Simulation summary

* monoclinic Sn3Se2S2 (C2/m), at 300 K: r2SCAN+rVV10 frequency below which heat is carried (50%) 36 cm-1, frequency below which heat is carried (90%) 130 cm-1
* tetragonal TbIrSi3 (I4mm), electrons as charge carriers: HSE06 Seebeck coefficient at 900 K (doping 1e+18 per cm³) 5 μV/K, Seebeck coefficient at 900 K (doping 1e+19 per cm³) 5 μV/K, Seebeck coefficient at 900 K (doping 1e+20 per cm³) 5 μV/K, Seebeck coefficient at 900 K (doping 1e+21 per cm³) 5 μV/K